Computed values

We ran r2SCAN+rVV10 with HSE06 band edges on 1L-GeBi₂Te₄/1L-Sb₂Te₂Se and found that its CBM of GeBi₂Te₄ relative to Sb₂Te₂Se is -0.361 eV.

We ran r2SCAN+rVV10 with HSE06 band edges on 1L-BiTeI/1L-MoSe₂ and found that its CBM of BiTeI relative to MoSe₂ is -1.489 eV.

We ran r2SCAN+rVV10 with HSE06 band edges on 1L-Bi₂Te₂Se/1L-ZrNBr and found that its CBM of Bi₂Te₂Se relative to ZrNBr is -0.645 eV.

We ran r2SCAN+rVV10 with HSE06 band edges on 1L-BiI₃/1L-In2Se3-tet and found that its CBM of BiI₃ relative to In₂Se₃-tet is -0.768 eV.